Simulation summary

formula, space group, method, volume [Å³ per atom]
ZrMnSb2, "P-3m1, trigonal", r2SCAN, 23.6
SrZrSi3O9, P-6c2, r2SCAN, 13.7
Ni(O2)F, "C222_1, orthorhombic", r2SCAN+U, 9.9
CaNi2B2, "C2/c, monoclinic", r2SCAN, 12.1
Ti3Co2Ir, "P4/mmm, tetragonal", r2SCAN, 13.9
BaLaAgSi3, "Fmmm, orthorhombic", r2SCAN, 24.4
HTeSe2, C2/m, r2SCAN+rVV10, 24.3
EuCuScTe3, "Cmcm, orthorhombic", r2SCAN+rVV10, 26.8
Re4Al11, "P-1, triclinic", r2SCAN, 15.1
Ti2Co2Pt2ZnAl, "P-4m2, tetragonal", r2SCAN, 13.8
CaY2Au3In3, "Amm2, orthorhombic", r2SCAN, 23.0
RbNaZnTe2, C2/c, r2SCAN+rVV10, 34.6
Sr2MgSn, "Fm-3m, cubic", r2SCAN, 33.6
Hf4CoRu3, "Pmmm, orthorhombic", r2SCAN, 16.6
Ca3PdN, "Pmma, orthorhombic", r2SCAN, 21.9
Ca2Rh3PdGe4, P-4m2, r2SCAN, 18.0
Sr2MgIn4Ga3, "P-4m2, tetragonal", r2SCAN, 25.4
Ti8ZnBi2, "C2/m, monoclinic", r2SCAN, 18.6
PaGeS4, I41/amd, r2SCAN, 24.6
La2Pt5Al3, "Ibam, orthorhombic", r2SCAN, 19.5
Ti4GaAlC2, "P-6m2, hexagonal", r2SCAN, 13.7
CuMn2Fe3(PO4)6, "P1, triclinic", r2SCAN+U, 11.8
Nb8PdGe2Sb4, "I-42m, tetragonal", r2SCAN, 18.6
ZnZr6N3, "P2_1/m, monoclinic", r2SCAN, 16.0